Compound	Case	Theory	Remark	Electric quadrupole coupling constant C_Q of the O-17 nucleus [MHz]
a-InGaZnO4 (cooling rate 270 K/ps)	O atom (bonded to 2 Ga and 1 Zn; 3.09 Å from the defect) at an O vacancy holding one H (charge +1; as H on metal; the missing O was bonded to 2 In, 1 Ga and 1 Zn; nearest metals Ga at 1.8 Å, Zn at 2.2 Å, In at 2.6 Å, In at 2.8 Å and Ga at 3.3 Å)	HSE06 on r2SCAN geometries	such values missed their lab check; a learned potential made the glass	5.31